First-principles data

formula; space group; method; result; lab value
Li2VSiO5; P4/nmm; r2SCAN+U shifted to the HSE06 gap; "index of refraction at 589 nm for light polarized perpendicular to the c-axis 1.77; refractive index n_c at 589 nm 1.90"; -
Rb2NaAlO3; C2/m; r2SCAN shifted to the HSE06 gap; "principal index of refraction at λ = 589 nm with vibration direction 50° from c 1.65; refractive index n along [010] at λ = 589 nm 1.65; n(589 nm) at 38° from the a axis 1.67"; -
Mn2(HPO3)F2; Pnma; r2SCAN+U shifted to the HSE06 gap; "index of refraction along a at a wavelength of 589 nm 1.63; refractive index n along [010] at λ = 589 nm 1.64; refractive index n_c at 589 nm 1.62"; -
Cu4(NH3)(CN2)2; P63mc; r2SCAN shifted to the HSE06 gap; "index of refraction at 589 nm for light polarized perpendicular to the c-axis 2.36; refractive index n_c at 589 nm 2.56"; -
Tl3DyAs2O6; P-3m1; r2SCAN shifted to the HSE06 gap; "index of refraction at 589 nm for light polarized perpendicular to the c-axis 2.25; refractive index n_c at 589 nm 2.30"; -
C22H14Br2N2; Pnc2; r2SCAN+rVV10 shifted to the HSE06 gap; "index of refraction along a at a wavelength of 589 nm 1.95; refractive index n along [010] at λ = 589 nm 1.77; refractive index n_c at 589 nm 2.00"; -
Rb2IClF6; P1; r2SCAN shifted to the HSE06 gap; "n(589 nm) at 25° from the a axis 1.60; principal index of refraction at λ = 589 nm with vibration direction 27° from c 1.63; refractive index at 589 nm for light polarized at 45° to b 1.69"; -
CsIn2Br3; Pmc21; r2SCAN+rVV10 shifted to the HSE06 gap; "index of refraction along a at a wavelength of 589 nm 2.74; refractive index n along [010] at λ = 589 nm 2.50; refractive index n_c at 589 nm 2.41"; -
Fe2TiO4; P21; r2SCAN+U shifted to the HSE06 gap; "n(589 nm) at 32° from the a axis 2.44; refractive index n along [010] at λ = 589 nm 2.46; principal index of refraction at λ = 589 nm with vibration direction 26° from c 2.51"; -
CsKSiTeS2; C2/m; r2SCAN+rVV10 shifted to the HSE06 gap; "refractive index n along [010] at λ = 589 nm 1.97; index of refraction for 589 nm light polarized perpendicular to the bc-plane 2.10; refractive index n_c at 589 nm 2.24"; -
La2Si2O7; P21/c; r2SCAN shifted to the HSE06 gap; "n(589 nm) at 10° from the a axis 1.73; refractive index n along [010] at λ = 589 nm 1.79; refractive index (589 nm, nearly ⊥ ab plane) 1.79"; La2Si2O7 (phase not stated): refractive index 1.762 (at 589 nm, greatest principal value)
Tl2AuBr4; P4/mmm; r2SCAN+rVV10 shifted to the HSE06 gap; "index of refraction at 589 nm for light polarized perpendicular to the c-axis 1.68; refractive index n_c at 589 nm 2.07"; -